First-principles data

Task: estimate the GGA-PBEsol result for ordered Mg₀.₅Cd₀.₅O (space group R3m, No. 160) ((0001) biaxial strain, ε = +3.6%) (remark: doubtful: two programs disagree under PBEsol).
Answer: phonon thermal conductivity along the c-axis at 300 K 13.01 W/m·K

Q: What does r²SCAN give for magnesium boron nitride (space group P4/mmm, No. 123) (under uniaxial strain of +1.2% in the [001] direction) (remark: doubtful)?
A: The phonon thermal conductivity along the c-axis at 300 K is 12.30 W/m·K.

Task: estimate the GGA-PBEsol result for ordered Cd₀.₅Hg₀.₅S (space group P3m1, No. 156) (4/4 SL) (remark: doubtful).
Answer: phonon thermal conductivity along the c-axis at 300 K 1.621 W/m·K

Task: estimate the r²SCAN result for GeSi₅ (space group I4̄m2, No. 119) (at a pressure of 3 GPa) (remark: doubtful: two programs disagree under PBEsol).
Answer: phonon thermal conductivity along the c-axis at 300 K 59.93 W/m·K

Q: What does GGA-PBEsol give for SnSiSe4 (space group I-4) (remark: doubtful)?
A: The phonon thermal conductivity along the c-axis at 300 K is 2.131 W/m·K.

Task: estimate the r²SCAN result for ordered Cd₀.₈Hg₀.₂S (space group I4̄, No. 82) (remark: doubtful).
Answer: phonon thermal conductivity along the c-axis at 300 K 2.281 W/m·K

Q: What does r²SCAN give for In4PAsSb2 (space group R3m) (remark: doubtful; metallic, and in good metals electrons carry most of the heat; the lattice part leaves out scattering by electrons, so may be too high)?
A: The phonon thermal conductivity along the c-axis at 300 K is 8.039 W/m·K.

Task: estimate the r²SCAN result for CuInTe2 (space group I-42d) (remark: doubtful).
Answer: phonon thermal conductivity along the c-axis at 300 K 7.797 W/m·K
In experiments on CuInTe2 (I-42d), the thermal conductivity is 4.9 W/(m K) (chalcopyrite, 300 K).

Task: estimate the r²SCAN result for Cu₂HgS₄Si (space group I4̄2m, No. 121) (remark: doubtful).
Answer: phonon thermal conductivity along the c-axis at 300 K 1.251 W/m·K

Q: What does GGA-PBEsol give for CdHg3S3Se (space group R3m) (remark: doubtful)?
A: The phonon thermal conductivity along the c-axis at 300 K is 0.636 W/m·K.

Q: What does GGA-PBEsol give for CdHgZn2Te4 (space group P3m1) (remark: doubtful)?
A: The phonon thermal conductivity along the c-axis at 300 K is 1.321 W/m·K.

Q: What does GGA-PBEsol give for ordered In₀.₄Ga₀.₆P₀.₄Sb₀.₆ (space group R3m, No. 160) (remark: doubtful)?
A: The phonon thermal conductivity along the c-axis at 300 K is 4.638 W/m·K.

Q: What does GGA-PBEsol give for HgZnS2 (space group R3m) (remark: doubtful)?
A: The phonon thermal conductivity along the c-axis at 300 K is 1.781 W/m·K.

Task: estimate the r²SCAN result for AlSb (space group F-43m) (-3.6% biaxial strain in the (001) plane) (remark: doubtful: two programs disagree under PBEsol).
Answer: phonon thermal conductivity along the c-axis at 300 K 58.21 W/m·K
Experiment gives unstrained AlSb (zincblende, F-43m) a thermal conductivity of 57 W/(m K) (298 K).

Q: What does r²SCAN give for AsGaHgS (space group R3m, No. 160) (remark: doubtful)?
A: The phonon thermal conductivity along the c-axis at 300 K is 2.194 W/m·K.

Q: What does GGA-PBEsol give for NNbO₂Sr (space group I4cm, No. 108) (remark: doubtful)?
A: The phonon thermal conductivity along the c-axis at 300 K is 5.074 W/m·K.

Q: What does rev-vdW-DF2 give for ISi₂ (space group R3̄m, No. 166) (remark: doubtful: two programs disagree under rev-vdW-DF2)?
A: The phonon thermal conductivity along the c-axis at 300 K is 1.172 W/m·K.

Task: estimate the r²SCAN result for InAl5P6 (space group P3m1) (remark: doubtful).
Answer: phonon thermal conductivity along the c-axis at 300 K 15.52 W/m·K

Task: estimate the r²SCAN+D3(BJ) result for HfPtS₄ (space group P3̄m1, No. 164) (remark: doubtful).
Answer: phonon thermal conductivity along the c-axis at 300 K 1.780 W/m·K

Task: estimate the r²SCAN result for CdGeIn₂O₆ (space group R3̄, No. 148) (remark: doubtful).
Answer: phonon thermal conductivity along the c-axis at 300 K 6.124 W/m·K

Task: estimate the r²SCAN result for GeSi₂ (space group I4₁/amd, No. 141) (remark: doubtful: two programs disagree under PBEsol).
Answer: phonon thermal conductivity along the c-axis at 300 K 53.61 W/m·K

Q: What does r²SCAN give for As₃Ga₂In₅P₄ (space group R3m, No. 160) (remark: doubtful)?
A: The phonon thermal conductivity along the c-axis at 300 K is 15.52 W/m·K.

Q: What does GGA-PBEsol give for Bi₂GaIn₂P (space group P3m1, No. 156) (remark: doubtful; metallic, and in good metals electrons carry most of the heat; the lattice part leaves out scattering by electrons, so may be too high)?
A: The phonon thermal conductivity along the c-axis at 300 K is 1.642 W/m·K.

Q: What does r²SCAN give for ordered InP₀.₄As₀.₄Sb₀.₂ (space group R3m, No. 160) (remark: doubtful)?
A: The phonon thermal conductivity along the c-axis at 300 K is 10.41 W/m·K.